Simulation summary

Crystal & Space group & System & Functional & Remark & Result \\
\hline
BaSr$_2$O$_3$ & No. 71 & (0 0 1) surface, top layer a half-occupied layer of BaO, then Sr, from the bulk band edges & r2SCAN & - & CBM depth below vacuum 0.3 eV \\
ThCr2Si2-type BaNi$_2$As$_2$ & - & (1 0 3) surface, top layer Ni, then As & r2SCAN & - & half the trace of the surface stress tensor (tensile positive) 0.2 N/m \\
c-boron nitride & - & Si dopant on a B site complexed with a Si dopant on a B site (Si$_{\mathrm{B}}$–Si$_{\mathrm{B}}$) & HSE06 & - & net magnetic moment of the defect with charge +2 0 Bohr magnetons; net magnetic moment of the defect with charge +1 1 Bohr magnetons; net magnetic moment of the defect with charge 0 0 Bohr magnetons \\
Ca$_2$MnTaO$_6$ & No. 11 & (0 1 0) surface, top layer Ca$_2$O$_2$, then 2 O and, on the other side, top layer 2 O, then MnTa & r²SCAN+U & - & surface energy averaged over both terminations 1.32 J m-2; position of filled surface states above the valence band edge 0.12 eV; average isotropic surface stress (positive = tensile) 1.8 N/m \\
Zr$_{0.05}$Mo$_{0.95}$Se$_2$ & No. 160 & random solid solution & r²SCAN+rVV10 & - & mean separation between nearest-neighbor molybdenum and selenium atoms 2.53 Å; mean separation between nearest-neighbor zirconium and selenium atoms 2.64 Å \\
(101) NdAu2Ge2 surface & I4/mmm & Nd termination above Au & r2SCAN & - & work function Φ 2.5 eV \\
BaAl2(P2O7)2 & P-1 & Ti on Al's site & r²SCAN with HSE06 band edges & - & luminescence band width at 300 K for capture of a hole by the defect with charge 0 0.82 eV \\
CaCoN$_3$ & No. 12 & (0 1 0) surface, top layer CaCoN$_3$, then CaCoN$_3$ & r2SCAN & - & theoretical E$_g$(surface) 0.00 eV \\
NaZnP & No. 129 & vacant Na site (Va$_{\mathrm{Na}}$), at the defect's most favorable μ limit & r²SCAN with HSE06 band edges & - & defect formation energy at mid-gap 0.13 eV \\
InGaZnO$_4$ (indium gallium zinc oxide) & No. 10 & antisite Zn on the Ga sublattice complexed with a W dopant on an In site (Zn$_{\mathrm{Ga}}$–W$_{\mathrm{In}}$), ordered alloy structure & HSE06 & shallow levels aren't counted & highest stable charge state 2 e; minimum stable charge 0 e \\
α-quartz SiO2 & P3221 & interstitial H next to interstitial O & HSE06 & - & net magnetic moment of the defect with charge +1 0 Bohr magnetons; net magnetic moment of the defect with charge 0 1 Bohr magnetons; net magnetic moment of the defect with charge -1 0 Bohr magnetons \\
Cu2HgSiTeS3 & Cm & (11-1) surface, ending in half a plane of Hg over S, from the bulk band edges & r2SCAN & - & CBM depth below vacuum 4.3 eV \\
wurtzite aluminium nitride & - & Zr dopant on an Al site complexed with an Y dopant on an Al site (Zr$_{\mathrm{Al}}$–Y$_{\mathrm{Al}}$) & HSE06 & - & pairing energy (Y$_{\mathrm{Al}}^{0}$ + Zr$_{\mathrm{Al}}^{1+}$ → (Y$_{\mathrm{Al}}$–Zr$_{\mathrm{Al}}$)$^{1+}$, positive = bound) 0.00 eV; pairing energy (Y$_{\mathrm{Al}}^{0}$ + Zr$_{\mathrm{Al}}^{0}$ → (Y$_{\mathrm{Al}}$–Zr$_{\mathrm{Al}}$)$^{0}$, positive = bound) 0.25 eV; pairing energy (Y$_{\mathrm{Al}}^{0}$ + Zr$_{\mathrm{Al}}^{1-}$ → (Y$_{\mathrm{Al}}$–Zr$_{\mathrm{Al}}$)$^{1-}$, positive = bound) 0.54 eV \\
Cs$_2$PdH$_4$ & No. 136 & (2 0 1) surface, top layer H, then a half-occupied layer of Cs, H and Pd, from the bulk band edges & r²SCAN+rVV10 & - & ionization potential (IP) 4.4 eV \\
TaPd$_2$ & No. 71 & (0 1 1) surface, top layer Pd, then Ta & r2SCAN & - & half the trace of the surface stress tensor (tensile positive) 3.6 N/m \\
Sr2InIrO6 & P21/c & (011) surface, ending in 2 In over O, from the bulk band edges & HSE06 & - & ionization potential (IP) 5.4 eV \\
zincite (zinc monoxide) & - & H interstitial complexed with a Si dopant on a Zn site (H$_{\mathrm{i}}$–Si$_{\mathrm{Zn}}$) & HSE06 & - & pairing energy (Si$_{\mathrm{Zn}}^{2+}$ + H$_{\mathrm{i}}^{1+}$ → (Si$_{\mathrm{Zn}}$–H$_{\mathrm{i}}$)$^{3+}$, positive = bound) -0.93 eV; pairing energy (Si$_{\mathrm{Zn}}^{2+}$ + H$_{\mathrm{i}}^{1+}$ + 2 e⁻ → (Si$_{\mathrm{Zn}}$–H$_{\mathrm{i}}$)$^{1+}$, positive = bound) -0.43 eV \\
wurtzite beryllium telluride & - & Fe dopant on a Be site (Fe$_{\mathrm{Be}}$) & r²SCAN with HSE06 band edges & - & unpaired electron number in the q = +1 state 5; unpaired electron number in the q = 0 state 4; unpaired electron number in the q = -1 state 3 \\
LiAlCl$_4$ (lithium aluminium chloride) & No. 14 & (0 1 0) surface, top layer Li, then Cl, from the bulk band edges & r2SCAN & - & CBM depth below vacuum 1.9 eV \\
Ba$_3$In$_2$P$_4$ & No. 15 & antisite In on the Ba sublattice (In$_{\mathrm{Ba}}$), Wyck. 4e, frac. coords [0, 0.1, 0.25] & HSE06 & further charges may be stable & ε(1+/0) − E$_v$ 0.76 eV; donor ionization energy (1+/0) 1.06 eV; acceptor ionization energy (0/1-) 0.80 eV; E$_c$ − ε(0/1-) 1.02 eV \\
ordered Mg$_{0.75}$Zn$_{0.25}$S & No. 215 & H interstitial (H$_{\mathrm{i}}$) & r²SCAN with HSE06 band edges & - & ε(1+/1-) − E$_v$ 2.46 eV; E$_c$ − ε(1+/1-) 1.64 eV \\
Cu$_3$TaSe$_3$S & No. 160 & neutral vacant Se site (Va$_{\mathrm{Se}}$), Se-rich regime & r2SCAN & - & energy of formation 4.0 eV \\
KCuNpS$_3$ & No. 63 & (0 1 0) surface, top layer K, then 2 S & r2SCAN & - & half the trace of the surface stress tensor (tensile positive) -0.3 N/m \\
Na$_3$MgHP$_2$O$_8$ & No. 2 & (1 0 1) surface, top layer a half-occupied layer of NaH, then NaO, from the bulk band edges & r2SCAN & - & ionization potential (IP) 5.9 eV \\